{"compound": "zincblende AlP", "space_group": "F-43m, no. 216", "system": "Be_Al, q = -1", "method": "DFT-HSE06", "Be–P distance to the 4 nearest P neighbors [Å]": 2.23, "spring constant along the Be–P axis for each of the 4 nearest P atoms [eV/Å²]": 3.6}